First-principles data

* BaZnAl3 in I-4m2: HSE06 bulk modulus B 52 GPa
* CdZn3S2Se2 in P3m1: r2SCAN (remark: without LO-TO splitting) highest optical phonon frequency at Γ 334 cm-1
* Y3AsTe2 in P-3m1: PET-OMat-S (machine-learned potential) G_VRH 30.78 GPa, Hill Young's modulus E_H 79.65 GPa, single-crystal elastic constant C11 105.2 GPa, single-crystal elastic constant C12 35.29 GPa, single-crystal elastic constant C13 53.41 GPa, single-crystal elastic constant C33 84.94 GPa
* BaMgRh2N2 in P4/mmm: HSE06 E_f -0.13 eV atom⁻¹
* VO2At in Cmcm: r²SCAN+D3(BJ) E_f -2.00 eV atom⁻¹
* WMo3SSe7 in P3m1: GW (G0W0 from r²SCAN) theoretical smallest direct gap 1.347 eV
* HgZn3Se2Te2 in P3m1, +3% uniaxial strain along [11-20]: r2SCAN elastic strain energy 4.036 meV/atom, axial stress under uniaxial loading (tensile positive) 1.562 GPa
* SnMo2S5Se in Cm, -3% biaxial strain in the (001) plane: r²SCAN+rVV10 (remark: doubtful) elastic strain energy 13.00 meV/atom